Computed values

DFT-PBEsol gives the (101̄0) surface of U₄ReOsAl₆ (P3̄m1) (4.5 Å film) a work function of 3.69 eV.
PET-OMat-S (machine-learned potential) gives ZnGa₂Se₃Te (C2) a shear modulus (Hill average) of 22.60 GPa, a Young's modulus (Hill average) of 55.71 GPa, a highest zone-centre vibration of the computed cell of 235.2 cm⁻¹, a Poisson's ratio (Hill average) of 0.233, a longitudinal speed of sound in a polycrystal of 3.586 km/s and a transverse speed of sound in a polycrystal of 2.116 km/s.
DFT-HSE06 predicts that Ti substituting for Mo (Ti(Mo)) in V₃W₃Mo (P1̄) (1 in 4) has a density of states within about 0.4 eV of the Fermi level of 0.692 states/eV per atom.
PET-OMat-S+D3(BJ) (machine-learned potential) predicts that SrPtH4 (Immm) has a formation energy of -0.56 eV/atom.
mBJ predicts that Cd substituting for vanadium (Cd(V)) in wolframite-type InVO₄ (P2/c) (1 in 4) has a net spin moment of the cell of 3 μB and a largest spin moment on one atom of 0.781 μB.
HSEsol gives the (100) surface of ordered Rb₀.₅Li₀.₅Cl (Cmcm) (10.2 Å film) an electron affinity of 1.34 eV.
DFT-r2SCAN predicts that the (0001) surface of C40 TaGe2 (P6422) (6.7 Å film) has a surface energy of 1.87 J/m2.
DFT-r2SCAN gives Ti5CN4 (I4/mmm) a density of states within about 0.4 eV of the Fermi level of 0.384 states/eV per atom.
MACE-MPA-0 (machine-learned potential) gives a neutral Zn vacancy (site 2 of 2) in ScZn2SbO6 (R3) (40-atom cell, from the pure elements) a formation energy of 4.27 eV.
BEEF-vdW predicts that a film, in (101̄0) orientation, of HfAgZn (about 13 Å thick (on the ordered crystal's own axes)) has a density of states within about 0.2 eV of the Fermi level of 0.778 states/eV per atom.
DFT-HSE06 gives neutral H in an interstitial position (Hᵢ) in Y₆SnP₂S₃ (P1̄) (36-atom cell) a density of states within about 0.4 eV of the Fermi level of 0.259 states/eV per atom.
optPBE-vdW gives Sc substituting for Pd (ScPd) in L12 FePd₃ (Pm3̄m) (1 in 24) a density of states within about 0.4 eV of the Fermi level of 0.989 states/eV per atom, a spin polarisation near the Fermi level of -57.46 %, a net spin moment of the cell of 30.69 μB and a largest spin moment on one atom of 3.148 μB.